Simulation summary

| Crystal | Symmetry | Functional | Electronic permittivity in HSE06 |
|---|---|---|---|
| Ga2SnO4 (gallium tin oxide) | Ama2, #40 | HSE06, on the structure from r2SCAN | 3.74 |
| karrooite (magnesium dititanate) | Cmcm, #63 | HSE06, on the structure from r2SCAN+rVV10 | 4.30 |